| crystal | symmetry | case | theory | remark | result |
|---|---|---|---|---|---|
| Li$_{2}$Pt$_{2}$La$_{4}$In$_{7}$Mg | P1, No. 1 | (001) biaxial strain, ε = -1.5% | r2SCAN | - | N(E) within ~0.4 eV of E$_{F}$ 0.583 states/eV per atom; E$_{strained}$ − E$_{unstrained}$ 3.545 meV per atom; average in-plane stress (σ$_{xx}$ + σ$_{yy}$)/2 (tensile > 0) -1.612 GPa |
| CrWSi$_{4}$C$_{6}$ | P3m1, No. 156 | (0001) biaxial strain, ε = +2.4% | r2SCAN | - | N(E) within ~0.4 eV of E$_{F}$ 0.185 states/eV per atom; near-E$_{F}$ spin polarization 18.97 %; maximum atom-resolved spin moment 2.294 Bohr magnetons; E$_{strained}$ − E$_{unstrained}$ 19.65 meV per atom; average in-plane stress (σ$_{xx}$ + σ$_{yy}$)/2 (tensile > 0) 11.56 GPa |
| Sn$_{2}$AuNi$_{3}$ | P6$_{3}$/mmc, No. 194 | (0001) biaxial strain, ε = -0.75% | r2SCAN | - | N(E) within ~0.4 eV of E$_{F}$ 0.498 states/eV per atom; E$_{strained}$ − E$_{unstrained}$ 1.846 meV per atom; average in-plane stress (σ$_{xx}$ + σ$_{yy}$)/2 (tensile > 0) -2.253 GPa |
| ZnAuLa | Pnma, No. 62 | at the lattice parameters of CaAuZn | HSE12s+SOC | - | N(E) within ~0.4 eV of E$_{F}$ 0.516 states/eV per atom |
| V$_{4}$Zr$_{4}$SiGe$_{3}$ | Pm, No. 6 | - | vdW-DF2 | - | N(E) within ~0.4 eV of E$_{F}$ 0.715 states/eV per atom |
| Sc4SiPS2 | Cmme | - | optB88-vdW | - | N(E) within ~0.4 eV of E$_{F}$ 0.265 states/eV per atom |
| bilayer strontium ruthenate | I4/mmm, No. 139 | (001) biaxial strain, ε = -1.6% | PBEsol | - | N(E) within ~0.4 eV of E$_{F}$ 0.552 states/eV per atom; near-E$_{F}$ spin polarization 1.90 %; maximum atom-resolved spin moment 0.570 Bohr magnetons |
| Ga$_{2}$MnPO$_{8}$ | Cmmm, No. 65 | - | TM | - | N(E) within ~0.4 eV of E$_{F}$ 0.349 states/eV per atom; near-E$_{F}$ spin polarization 54.10 %; maximum atom-resolved spin moment 2.484 Bohr magnetons |
| Co$_{3}$Ru$_{2}$Si$_{10}$ | R$\bar{3}$m, No. 166 | 7.5 GPa | r2SCAN | - | N(E) within ~0.4 eV of E$_{F}$ 0.350 states/eV per atom |
| Ga$_{3}$In$_{5}$As$_{8}$ | C2/m, No. 12 | - | HSE12s | doubtful | N(E) within ~0.4 eV of E$_{F}$ 0.400 states/eV per atom |
| monoclinic Nb$_{12}$O$_{29}$ | - | +1.6% biaxial (100) strain at constant perpendicular cell length | PBEsol | - | N(E) within ~0.4 eV of E$_{F}$ 0.178 states/eV per atom; E$_{strained}$ − E$_{unstrained}$ 8.733 meV per atom; average in-plane stress (σ$_{xx}$ + σ$_{yy}$)/2 (tensile > 0) 5.994 GPa |
| SnHf$_{3}$C$_{2}$ MAX phase | - | - | BEEF-vdW | - | N(E) within ~0.4 eV of E$_{F}$ 0.256 states/eV per atom |
| Ni$_{2}$Co$_{7}$Y$_{3}$ | R$\bar{3}$m, No. 166 | - | HSE06 | - | N(E) within ~0.4 eV of E$_{F}$ 0.309 states/eV per atom; near-E$_{F}$ spin polarization 12.01 %; maximum atom-resolved spin moment 2.020 Bohr magnetons |
| MoNi9As2 | P4/mmm | +3.6% biaxial strain in the (110) plane | PBEsol | - | N(E) within ~0.4 eV of E$_{F}$ 1.051 states/eV per atom; E$_{strained}$ − E$_{unstrained}$ 28.59 meV per atom; average in-plane stress (σ$_{xx}$ + σ$_{yy}$)/2 (tensile > 0) 11.17 GPa |
| Ru$_{2}$Fe | P2$_{1}$/m, No. 11 | - | PBEsol | - | N(E) within ~0.4 eV of E$_{F}$ 1.194 states/eV per atom; maximum atom-resolved spin moment 1.583 Bohr magnetons |
| In$_{8}$RhLa$_{2}$ | P4/mmm, No. 123 | [001], [110] shear strain component = +0.75% | optB88-vdW | - | N(E) within ~0.4 eV of E$_{F}$ 0.436 states/eV per atom |